First-principles data

Compound, Functional, Remark, Result
HfO2 with a W3Hf metal gate, DFT (r2SCAN), a learned potential made the glass; this method failed a lab check: effective work function on HfO₂, effective work function 3.663 eV
TiO2(110) (P42/mnm) with a HoTl(110) overlayer, r2SCAN+rVV10 with HSE06 band edges, this method failed a lab check: a barrier's change between two metals on one substrate; 4f levels left out, electron barrier 0.40 eV; hole barrier 2.98 eV